* CoTiGe (#189): GGA-PBEsol elastic stiffness constant C13 148.5 GPa, elastic stiffness constant C33 279.2 GPa, elastic stiffness constant C44 105.4 GPa, maximum local spin moment 0.132 μ_B, isotropic Poisson ratio (VRH) 0.297, polycrystalline P-wave velocity 6.404 km s⁻¹